Simulation summary

crystal, space group, case, theory, result
La6 Mn1 N2 Zn1, #139, (110) plane strained biaxially by +2.4%, LDA, computed energy band gap 0.0 eV
Ga1 K1 Se2, #15, -, r2SCAN, formation enthalpy -1.1 eV per atom